With r2SCAN, we obtain for Na2Au3Al (R-3m) an E_f of -0.42 eV per atom.
Calculations on Cs2BiCuCl6 (P6_3mc) with HSE06 yield a theoretical minimum direct energy gap of 3.42 eV.